According to r2SCAN+rVV10, the Cs$_{5}$P$_{2}$I$_{2}$(401) surface (No. 64) (remark: perhaps lowered by a distortion) has an E$_{surf}$ of 0.26 J m⁻². At the r2SCAN meta-GGA level, the monoclinic Y$_{2}$WO$_{6}$(001) surface shows an E$_{surf}$ of 1.14 J m⁻².